Computed values

PET-OMAD-S (machine-learned potential) predicts that ε-TaN (space group No. 189) ((0001) in-plane biaxial strain of +3%, no out-of-plane cell relaxation) has a strain energy E_s of 42.30 meV per atom and an average in-plane normal stress (+ tensile, − compressive) of 19.03 GPa.

r2SCAN meta-GGA gives In2GaAlS6 (space group R3) a calculated lowest direct bandgap of 1.479 eV.

HSE06@PBE predicts that Mg₂Cd₂P₂BrCl (space group No. 5) has a calculated lowest direct bandgap of 2.700 eV.

PBE+D3(BJ) gives HfTiS4 (space group P-3m1) (+1% biaxial strain in the (0001) plane) a lattice strain perpendicular to the (0001) planes of -0.384 %.

r2SCAN meta-GGA gives CaTiO₂Se (space group No. 38) a calculated band gap of 2.0 eV.

PET-MAD-S 1.6 (machine-learned potential) predicts that WMo₂N₃ (space group No. 164) has an elastic constant C44 of 238.5 GPa, a Poisson's ratio from the Hill-averaged bulk and shear moduli of 0.260, a longitudinal wave velocity of the polycrystalline aggregate of 6.852 km/s, a S-wave velocity of the polycrystalline material of 3.905 km/s and a Θ_D (elastic) of 600.0 K.

DFT (PBE) gives Li₂BiAsSnS₆ (space group No. 143) a reciprocal of the direction-averaged inverse hole effective mass of 1.111 m_0.

DFT (PBEsol) predicts that CuNi₃ (space group No. 221) (P = 6 GPa) (remark: doubtful) has a magnetic moment per atom of 0.4 μB/atom.

DFT (PBEsol) gives ordered GeS₀.₅Se₀.₅ (space group No. 123) a volume per atom of 20 Å3/atom.

DFT (PBE) gives Ga₃As₂Sb (space group No. 44) a bulk modulus of 55 GPa.

DFT (PBEsol) gives Ag₃CuAu₂Sn₂ (space group No. 38) an E_f of 0.0 eV atom⁻¹.

r2SCAN+rVV10 gives MoRu (space group P4/mmm) a volume per atom of 15 Å3/atom.

DFT (PBE) predicts that Cd3SSeTe (space group Imm2) has a unit-cell edge length a of 4.435 Å, a lattice constant b of 4.436 Å, a lattice parameter c of 18.66 Å, a volumetric mass density of 5.207 g/cc and a nearest-neighbor distance averaged over all atoms of 2.675 Å.

rev-vdW-DF2 gives SnPtTe₄ (space group No. 10) a volume per atom of 28 Å3/atom.

HSE06 hybrid DFT predicts that GeSi3O8 (space group Immm) (+3% shear strain between [010] and [001]) has a calculated lowest direct bandgap of 5.446 eV.

DFT-LDA gives Ba6PtSnO2 (space group P4/mmm) an electronic density of states near the Fermi level (within about 0.2 eV) of 0.579 states/eV per atom.